First-principles data

Formula  Symmetry  Case  Method  Remark  Result
baddeleyite-type HfO2  -  substitutional P on the Hf site, spin state with total moment 0 μB for defect charge +1 and 1 μB for defect charge 0, metastable form of the defect at charge 0  r2SCAN meta-GGA  one charge is never the lowest (negative U); the host also self-traps holes; such energies were too low in their lab check  vertical emission energy if radiative (hole capture at charge 0) 3.15 eV
ZrCl4/a-SiO2 (2.1 OSiMe3 nm⁻², 2.1 OH nm⁻²)  -  molecularly adsorbed at 0.69 per nm²  ωB97M-V//r2SCAN+rVV10  not checked against measurements; distant slab atoms move, so it may depend on the cell's size; one small patch, and a learned potential made the glass; the surface is metastable, as it has a lower form  adsorption energy (negative if bound) -1.56 eV
Si3N4 on the polar faces of Al0.25Ga0.75N  -  N atom (bonded to 3 Si at 1.69 to 1.83 Å; 2.6 Å from the defect's centre; 5.1 Å into the amorphous Si3N4 from the interface at the metal face (0001) of Al0.25Ga0.75N) at an N dangling bond (backed by two Si) (charge 0; spin moment 1 μB; 3.3 Å into the amorphous Si3N4 from the interface at the metal face (0001) of Al0.25Ga0.75N) in a stack  HSE06 ΔSCF  atoms' shifts narrowly missed their lab check; one small model of the interface; the mean of any spin-split line  core-level N 1s binding-energy shift (relative to the same atom without the defect) -0.04 eV
reaction O2* → 2 O* on Ru(0001) precovered with 2.0 tmm per nm²  -  1.02 nm² cell, tmm: trimethylenemethane  optB88-vdW//rev-vdW-DF2  the same calculation in rev-vdW-DF2 missed its lab check on clean surfaces' barriers; an adsorbed state may be short-lived; it may split as it lands; no saddle, as the path falls straight to the products; the top lies below the separated reactants or products  energy of the proposed path's top above the adsorbed reactant -0.05 eV
gas-phase ion-pair dissociation e⁻ + SnCl3I → SnCl3⁺ + I⁻ + e⁻  -  -  PBE0-D3(BJ)//ωB97X-D3(BJ)  not checked against measurements  thermochemical threshold energy at 0 K 8.14 eV
vapor-phase elimination of atomic Cl from TaOCl2 to give TaOCl  -  -  B2GP-PLYP-D3(BJ)//ωB97X-D3(BJ)  not checked against measurements; a ground state's spin is unsure; lacks the spin-orbit correction  bond dissociation energy at 0 K 5.41 eV
CH2CH_ads → CH2C_ads + H_ads on silicon-terminated NiSi2(111)  -  -  harmonic transition-state theory on rev-vdW-DF2  this method missed its lab check on barriers  log10 of the forward rate constant in s⁻¹ (200 °C) -2.2; log10 of the forward rate constant in s⁻¹ (300 °C) 0.3; log10 of the forward rate constant in s⁻¹ (400 °C) 2.0; log10 of the backward rate constant in s⁻¹ (300 °C, per site at unit coverages) 5.6
w-AlN  -  substitutional Ga on the Al site, charge state 0, 1×10²⁰ defects per cm³  r2SCAN + T-matrix and Boltzmann transport  this method missed its lab check  mean phonon-defect scattering rate from the force-constant change alone (2 THz) 0.0065 ns⁻¹; mean phonon-defect scattering rate from the force-constant change alone (3 THz) 0.033 ns⁻¹; mean phonon-defect scattering rate from the force-constant change alone (4 THz) 0.11 ns⁻¹; mean phonon-defect scattering rate from the force-constant change alone (6 THz) 1.0 ns⁻¹; mean phonon-defect scattering rate from the force-constant change alone (8 THz) 8.8 ns⁻¹; mean phonon-defect scattering rate from the force-constant change alone (12 THz) 6.3 ns⁻¹
p(2×1)-O/Mo(110) (0.5 ML, threefold hollow)  -  surface Mo atom (bonded to H, O and 10 Mo; 1.2 Å below the adsorbate-free surface's top heavy atom) beside reacted CF3COOH (split into C2F3O2 (on Mo) and H (on Mo)), at a coverage of 0.89/nm²  r2SCAN on r2SCAN+rVV10 geometries  other products may be lower  Bader charge of Mo (ground state) 0.49 e; Bader charge of Mo (with the core hole, counting its charge) 0.04 e
isolated system of one neutral germanium atom and one neutral tungsten atom  -  ΔE = E_pair − ΣE_atom, lowest electronic state identified  scalar-relativistic LDA  not checked against measurements; lacks spin-orbit coupling, which matters here  interaction energy (1 Å apart) 174.1 eV; interaction energy (1.1 Å apart) 109.1 eV; interaction energy (1.2 Å apart) 68.63 eV; interaction energy (1.3 Å apart) 42.97 eV; interaction energy (1.4 Å apart) 26.35 eV; interaction energy (1.5 Å apart) 15.29 eV
amorphous Al2O3 with 7.2 OH/nm²  -  Mo(C6H6)2 adsorbed on a full inhibitor layer of (dimethylamino)trimethylsilane (bound by SiMe3(NMe2) + H* → SiC3H9* + C2H7N; 2.7 per nm²), less one molecule per cell,, cell footprint 1.11 nm²  transition-state theory on rev-vdW-DF2//r2SCAN+rVV10  not checked against measurements; a structure isn't fully relaxed; one patch of a glass that a learned potential made; the slab has a lower form; with estimated vibrations  Arrhenius activation energy of molecular desorption (250 °C) 0.72 eV; log10 of the rate constant of molecular desorption in s⁻¹ (150 °C) 7.8; log10 of the rate constant of molecular desorption in s⁻¹ (250 °C) 9.5; log10 of the rate constant of molecular desorption in s⁻¹ (350 °C) 10.6
hydroxyl-covered monoclinic ZrO2(-111) with a bridging OH density of 4.5 × 10¹⁴ cm⁻²  -  surface Zr atom (bonded to 6 O, and to N of the adsorbate; 1.5 Å below the adsorbate-free surface's top heavy atom; one of 2 alike) beside the adsorbed product of the step O-H* + Hf(NMe2)4 → O-Hf(NMe2)3* + HNMe2, at a coverage of 0.75/nm²  PBEsol ΔSCF on r2SCAN+rVV10 geometries  its lab check passed, but had no case like this; its calibration, in a metal, may not carry over; the product may have lower forms; less sure for a transition metal in a compound  core-level Zr 3d5/2 binding energy (from the vacuum level of the adsorbate-free surface, calibrated to one measured line) 185.71 eV
Cu(CH3CH(CH2)NC(CH3)NCH(CH3)CH3) adsorbed on Al-terminated θ-CuAl2(001)  -  -  rev-vdW-DF2  -  shortest bond from adsorbate Cu to surface Cu 2.32 Å; shortest bond from adsorbate Cu to surface Al 2.54 Å; shortest bond from adsorbate C to surface Al 2.03 Å; shortest bond from adsorbate N to surface Al 1.96 Å; longest C-C bond length within the adsorbate 1.53 Å; longest C-N bond length within the adsorbate 1.49 Å
S substitution for Si at the (101) TB in MnP-type NiSi  -  1.01 nm² per solute atom  r2SCAN meta-GGA  not checked against measurements; the fracture surfaces are metastable  Rice-Wang change in the work of separation per solute atom (negative if embrittling) (solute left where the cleavage finds it) -1.63 eV; change in the work of separation per area (solute left where the cleavage finds it) -0.26 J/m²; free-surface segregation energy from a substitutional site in bulk NiSi (negative if bound) (solute left where the cleavage finds it) -1.95 eV
the reactant complex of the gas-phase oxidative addition RhCp + CH3CH2I → Rh(C2H5)CpI  -  triplet  ωB97X-D3(BJ)  -  C-I distance (bond that the reaction breaks) 2.14 Å; C-I Mayer bond order (bond that the reaction breaks) 0.99; Rh-C distance (bond that the reaction forms) 3.78 Å; Rh-C Mayer bond order (bond that the reaction forms) 0.00; Rh-I distance (bond that the reaction forms) 2.59 Å; Rh-I Mayer bond order (bond that the reaction forms) 0.59
amorphous Ga-Zn oxide (Ga:Zn = 5:1)  -  Ga atom (neighbours O at 1.88, 1.89, 1.89 and 1.89 Å; nearest metal Ga at 2.99 Å; 1.97 Å from the defect) at an O vacancy (charge +1; the missing O was bonded to 3 Ga; nearest metals Ga at 1.8 Å, Ga at 2.0 Å, Ga at 2.3 Å, Ga at 3.2 Å and Ga at 3.7 Å)  HSE06 on r2SCAN geometries  not checked against measurements; a learned potential made the glass; this method's Ga and In couplings were 30 to 70% too small in two measured radicals; the isotropic part lacks core polarization; this form is never the stable one in HSE06  isotropic ⁶⁹Ga hyperfine coupling 243 MHz; principal ⁶⁹Ga hyperfine value (smallest in size) 230 MHz; principal ⁶⁹Ga hyperfine value (middle in size) 232 MHz; principal ⁶⁹Ga hyperfine value (largest in size) 267 MHz
hexagonal GaN (gallium nitride)  P63mc  Y_Ga at the (0001) I1 stacking fault, q = 0  r2SCAN meta-GGA  not checked against measurements  segregation energy (on the site nearest the fault plane, negative if bound) 0.004 eV; segregation energy (on the lowest site near the fault, negative if bound) 0.003 eV; change in the fault energy per 1% of sites (estimated for a dilute random solution) 3.6 mJ/m²
clean (001) surface of germanium with 2×1 periodicity  -  reaction SiH3Cl(g) → SiH2Cl* + H* (dissociative adsorption) at the two atoms of one dimer (bare Ge and bare Ge), cell cross-section 2.56 nm² parallel to the surface  HSE06-D3(BJ)//r2SCAN+rVV10  r2SCAN+rVV10 missed its lab check on barriers  activation barrier (from the adsorbed state) 0.47 eV; transition-state energy (relative to the separated reactants) 0.01 eV; reverse barrier 1.74 eV; overall barrier (largest rise from any state to a later one) 0.47 eV
Si0.5Ge0.5(100)-(2×1), with one H on each dimer atom, then modified (H replaced by F: 1.6 per nm²)  -  recoil ejection of SiF from the surface, outward momentum normal to the surface imparted to the entire SiF moiety, attached via 3 Si–Ge bonds with its Si lying 1.53 Å beneath the topmost atom, 1.22 nm² simulation cell, 0 K  r2SCAN molecular dynamics  not checked against measurements; the threshold for a recoil of one of its atoms alone could be quite different  threshold recoil energy 7.27 eV; ratio of the threshold recoil energy to the frozen-atom removal energy 1.24
InGaZnO4 with an amorphous structure  -  O atom (bonded to 1 In, 1 Ga and 1 Zn; to 1 In, 1 Ga and 2 Zn without the defect; 3.12 Å from the defect) at an O vacancy holding one H (charge +1; as H on metal; the missing O was bonded to 2 In and 1 Zn; nearest metals In at 2.1 Å, In at 2.1 Å, Zn at 2.3 Å, Ga at 2.9 Å and Zn at 3.1 Å)  r2SCAN meta-GGA  not checked against measurements; a learned potential made the glass; the structure isn't a minimum in HSE06; without the cell's charged background, about 0.2 eV higher per unit of positive charge; with the core hole its sign may differ  initial-state O 1s binding-energy shift (relative to its element's mean in the defect-free film) -0.14 eV; initial-state O 1s binding-energy shift (relative to the same atom without the defect) -0.12 eV
rutile-structured TiO2 with 2 dysprosium substituted for titanium and 1 missing oxygen atom per 16 formula units  -  relaxed to zero stress, lowest-energy configuration sampled, SG P1  r2SCAN+rVV10  not checked against measurements; the rutile cell is partly reconstructed; the rutile cell can't hold a distortion that may lower it; 4f levels left out  computed band gap 2.52 eV
gas-phase ion-pair formation e⁻ + GeH3Me → GeH2Me⁺ + H⁻ + e⁻  -  -  PBE0-D3(BJ)//ωB97X-D3(BJ)  not checked against measurements  thermochemical threshold energy at 0 K 10.20 eV
OH-covered wurtzite CoO(0001) (5.7 bridging OH/nm²) as a model for the native oxide on Co  -  reaction Ru(tmm)(CO)3 → Ru(tmm)(CO)2* + CO (Ru(tmm)(CO)3 = tricarbonyl(trimethylenemethane)ruthenium), 1.40 nm² periodic slab, gas held at 10 Pa  transition-state theory on HSE06-D3(BJ)//r2SCAN+rVV10  r2SCAN+rVV10 missed its lab check on sticking probabilities; a lower path may exist  log10 of the rate constant of the reaction from the adsorbed state in s⁻¹ (250 °C) -5.0
wet-etch step in which HF and H3O⁺ in water jointly break the Y-O bond of the Y2O3 cluster model Y(OH)F(H2O)-OY(OH)2(H2O)  -  3 more waters included explicitly, 1 mol dm⁻³ etchant with its components already associated, metal first takes up the new ligand  ωB97M-V/SMD//B3LYP-D4  this method missed its lab check; the change with temperature is unreliable; rough, as its top isn't a saddle; the metal has fewer neighbors than in many solids, so may react far more easily than its film; the metal may hold too few waters; ωB97M-V's barriers on metals are below measured ones; forms with a further bridge, which can be much lower, were left out  Gibbs energy barrier at 80 °C (largest rise from the reactants or any minimum reached first) 54.8 kJ/mol; log10 of the Eyring rate per bond in s⁻¹ (80 °C, 1 mol/L of preassociated etchant) 4.8
adsorbed SiH3(NiPr2) on Si(111):CH3 with every surface Si site bearing one CH3  -  molecularly adsorbed at 0.87 per nm²  HSE06-D3//r2SCAN+rVV10  not checked against measurements  adsorption energy (negative if bound) -0.43 eV
dissociation of CH2* into CH* and H* on the Si-terminated CoSi2(111) surface precovered with 16.1 Si atoms/nm²  -  1.12 nm² of surface per periodic cell  optB88-vdW//rev-vdW-DF2  the same calculation in rev-vdW-DF2 missed its lab check on clean surfaces' barriers  activation barrier from the adsorbed reactant 1.72 eV; reverse activation barrier from the separately adsorbed products 1.10 eV; energy of the transition state less that on the clean surface, both relative to the gas 0.64 eV
layered hexagonal (held flat) Zn0.67Mg0.33O with uncompensated vacancies on 6.25% of the O sites  -  zero pressure, one Zn32Mg16O45 SQS  DFT-LDA  the same calculation in HSE06 missed its lab check  computed band gap (counting any defect levels) 1.63 eV
the gas-phase dissociative electron attachment e⁻ + CF3CH2 → CF3 + CH2⁻  -  parent molecule: 2,2,2-trifluoroethyl radical  PBE0-D3(BJ)//ωB97X-D3(BJ)  not checked against measurements  thermochemical threshold energy at 0 K 3.95 eV
cubic C  Fd-3m  substitutional Hf impurity, M_tot = 1 μ_B at q = +1, M_tot = 0 μ_B at q = 0  r2SCAN meta-GGA  such values missed their lab check  relaxation energy (charge +1, from the geometry of charge 0) 0.20 eV; Huang Rhys factor (charge +1, from the geometry of charge 0) 7.2; effective phonon energy (charge +1, along the +1/0 configuration coordinate) 28 meV; relaxation energy (charge 0, from the geometry of charge +1) 0.29 eV; Huang Rhys factor (charge 0, from the geometry of charge +1) 9.1; effective phonon energy (charge 0, along the +1/0 configuration coordinate) 32 meV
ReCl⁺ + Cl dissociation pathway of isolated ReCl2⁺  -  -  ωB97M-V//ωB97X-D3(BJ)  not checked against measurements  dissociation energy at 0 K 3.51 eV
CNH adsorbed on the W (110) facet  -  -  rev-vdW-DF2  this method missed its lab check  formation energy (against CH4(g), NH3(g) and H2(g)) 0.37 eV
corundum-type Ga2O3  -  substitutional Gd on the Ga site, using elemental reference phases for the atomic chemical potentials  rev-vdW-DF2 with HSE06 band edges  the guest's 4f shell is frozen; not checked against measurements  formation energy with Fermi level in mid gap -2.30 eV; most stable charge with Fermi level in mid gap 0.00 e